SnGeSi4 [Cm], +1.6% uniaxial strain along [100] / DFT (r2SCAN) / E_strain 3.054 meV/atom / stress along the uniaxial loading direction (positive for tension) 2.535 GPa
AgAu₂Co [Pmm2], biaxially strained by +1.5% in the (001) plane, cell otherwise fixed / MACE-MPA-0 (machine-learned potential) / E_strain 6.479 meV/atom / mean in-plane stress (negative in compression) 3.981 GPa
ordered Ga₀.₈₇₅Al₀.₁₂₅N [P3m1], biaxial ε_∥ = +1%, (0001) plane / MACE-MPA-0 (machine-learned potential) / E_strain 2.818 meV/atom / mean in-plane stress (negative in compression) 3.856 GPa
NbO₈TiV₂ [C2/m], biaxial ε_∥ = +1.6%, (010) plane / MACE-MPA-0 (machine-learned potential) / E_strain 4.268 meV/atom / mean in-plane stress (negative in compression) 3.813 GPa